Simulation summary

formula  symmetry  case  functional  remark  result  experiment
PbZnS2  P-4m2  -  GGA-PBEsol  -  ΔEf -0.47 eV per atom  -
γ-In2S3  P-3m1, No. 164  biaxial ε∥ = +1%, (0001) plane  PBE+D3(BJ)  doubtful  average electronic part of the relative permittivity 8.053; direction-averaged n(0) 2.838  In2S3 (γ, P-3m1): refractive index = 3.06 (300 K, As-doped); unstrained In2S3 (I41/amd): electronic permittivity = 6.5
V2WMoSi8  Cmm2  -  PET-OMAD-S (machine-learned potential)  -  isotropic shear modulus μ (Hill approximation) 149.6 GPa; modulus of elasticity (Hill average) 356.3 GPa; Voigt-Reuss-Hill Poisson ratio ν_VRH 0.191; longitudinal wave velocity of the polycrystalline aggregate 7.772 km s⁻¹; polycrystalline shear wave velocity 4.804 km s⁻¹; Debye temperature derived from elastic moduli 671.8 K  -
AlB2N2P  Imm2, No. 44  biaxial ε∥ = -3.6%, (001) plane  GGA-PBEsol  -  computed VBM–CBM gap 0.00 eV  -
TaNbCN  P3m1, No. 156  biaxial ε∥ = -2.4%, (10-10) plane  GGA-PBEsol  without LO-TO splitting  maximum zone-center phonon frequency (no LO-TO splitting) 702 cm-1  -
W2MoSi6  C2/m, No. 12  biaxial ε∥ = -0.5%, (001) plane  GGA-PBEsol  -  a 11.91 angstrom; unit-cell edge length b 4.507 angstrom; c-axis lattice parameter 4.529 angstrom; crystal density 8.787 g/cc; average distance from each atom to its closest neighbor 2.590 angstrom; smallest first-neighbour distance of tungsten 2.595 angstrom  -
HfVTi2O8  P2, No. 3  in the HfZrTi2O8 lattice  GGA-PBEsol  -  largest local spin magnetic moment μ_spin 0.906 μ_B  -
IrCo2PdSi8  P4/mmm, No. 123  -  MACE-MPA-0 (machine-learned potential)  -  elastic modulus C44 56.88 GPa; Voigt-Reuss-Hill Poisson ratio ν_VRH 0.392; longitudinal wave velocity of the polycrystalline aggregate 5.837 km s⁻¹; polycrystalline shear wave velocity 2.462 km s⁻¹; Debye temperature derived from elastic moduli 341.5 K  -
BeCu3O4  Cm  -  GGA-PBE  -  crystal density 5.364 g/cc; average distance from each atom to its closest neighbor 1.801 angstrom; a 11.50 angstrom; unit-cell edge length b 2.951 angstrom; c-axis lattice parameter 5.387 angstrom; conventional unit cell angle β 116.7 °  -
WVO4  Cmmm, No. 65  AFM, alternating (010) planes  GGA-PBEsol  doubtful: it includes the strain energy of another functional's geometry  energy difference E − EFM (reference initialized as FM) 19.79 meV per V atom  -
Na3BiSbCl9  P3m1, No. 156  -  GGA-PBEsol  doubtful: it includes the strain energy of another functional's geometry  ΔEf -1.26 eV per atom  -
PbHfO3  Amm2, No. 38  -  TPSS  doubtful: it includes the strain energy of another functional's geometry  ΔEf -2.64 eV per atom  -